Simulation summary

one Se atom on free-standing graphene with a divacancy / rev-vdW-DF2 on r2SCAN+rVV10 geometries (remark: r2SCAN+rVV10 missed the one such barrier measured; bonds of the sheet break open; only between two bound sites, not for getting free; partly strain, at r2SCAN+rVV10's lattice constant) / energy barrier for passing through the sheet from the landing site: 0.20 eV
free-standing monolayer 1T-PtSe2 with one Pt vacancy and one adsorbed Sn atom / RPBE on r2SCAN+rVV10 geometries (remark: not checked against measurements; may not be converged; the atom pulls one of the sheet's from its place; a trap on the path costs more to leave; from below, a trap on the path costs more to leave; assumes that the spin changes freely; leaving the opening costs more) / crossing barrier from the upper face to the lower face, with the landed adatom as initial state: 1.37 eV / activation energy for passing through the sheet from below, starting from the landing site: 1.16 eV
single Pb atom on freestanding 1H-MoTe2 monolayer with an Te divacancy formed by removing the top and bottom Te atoms of one column / r2SCAN+rVV10 (remark: not checked against measurements; leaving the opening costs more) / energy barrier for passing through the monolayer from the landing site: 1.11 eV
one Br atom on free-standing monolayer 1H-MoS2 with one S vacancy in the upper face / HSE06-D3(BJ) on r2SCAN+rVV10 geometries (remark: r2SCAN+rVV10 missed the one such barrier measured; bonds of the sheet break open; the atom probably desorbs more easily than it passes; partly strain, at r2SCAN+rVV10's lattice constant) / above-to-below crossing barrier from the landing site: 8.15 eV / bottom-to-top penetration barrier from the landing site: 5.82 eV
one Zn atom on free-standing monolayer 1H-MoS2 with O in place of both S atoms of one column / r2SCAN+rVV10 (remark: not checked against measurements) / energy barrier for passing through the monolayer from the landing site: 4.89 eV
single Cs atom on freestanding graphene with a divacancy reconstructed into three pentagons and three heptagons / r2SCAN+rVV10 (remark: not checked against measurements) / energy barrier for passing through the monolayer from the landing site: 14.39 eV
Pb single atom + 2 V_Se2 (adjacent columns) in free-standing 1H-WSe2 monolayer / RPBE on r2SCAN+rVV10 geometries (remark: not checked against measurements; leaving the opening costs more) / energy barrier for passing through the monolayer from the landing site: 2.65 eV
Cs single atom + 2 V_Se2 (adjacent columns) in free-standing 1H-WSe2 monolayer / rev-vdW-DF2 on r2SCAN+rVV10 geometries (remark: not checked against measurements) / energy barrier for passing through the monolayer from the landing site: 3.59 eV
one Co atom on free-standing monolayer 1H-MoSe2 with two neighbouring empty Se columns / HSE06+rVV10 on r2SCAN+rVV10 geometries (remark: not checked against measurements; the path didn't fully converge; assumes that the spin changes freely; leaving the opening costs more) / energy barrier for passing through the monolayer from the landing site: 1.12 eV / through-plane migration barrier across the sheet from the deepest site: 0.94 eV
one cesium atom on free-standing monolayer 1H-WS2 with a vacancy of one tungsten and three of its sulfur neighbours (cut from the upper face) / RPBE on r2SCAN+rVV10 geometries (remark: not checked against measurements) / crossing barrier from the upper face to the lower face, with the landed adatom as initial state: 5.47 eV / activation energy for passing through the sheet from below, starting from the landing site: 5.48 eV
one F atom on a free-standing h-BN sheet, one layer thick, with a 21.8° tilt boundary of pentagonal and heptagonal rings containing B–B bonds, relaxed defect asymmetric between its two sides, one designated the upper / rev-vdW-DF2 on r2SCAN+rVV10 geometries (remark: r2SCAN+rVV10 missed the one such barrier measured; bonds of the sheet break open; partly strain, at r2SCAN+rVV10's lattice constant) / above-to-below crossing barrier from the landing site: 3.32 eV / bottom-to-top penetration barrier from the landing site: 2.86 eV / energy at the translocation transition state referenced to the gas-phase atom: -0.19 eV / relative energy at the transition state for passing through the sheet (reference ½ F2): 0.99 eV / energy relative to an adatom on the pristine sheet, at the transition state for passing through: 1.89 eV
one V atom on free-standing monolayer 1T-PtS2 with one S vacancy in the upper face / rev-vdW-DF2 on r2SCAN+rVV10 geometries (remark: not checked against measurements; a trap on the path costs more to leave; from below, a trap on the path costs more to leave) / crossing barrier from the upper face to the lower face, with the landed adatom as initial state: 1.30 eV / activation energy for passing through the sheet from below, starting from the landing site: 0.82 eV
single Sc atom on freestanding graphene with a divacancy reconstructed into three pentagons and three heptagons / RPBE on r2SCAN+rVV10 geometries (remark: not checked against measurements) / energy barrier for passing through the monolayer from the landing site: 4.99 eV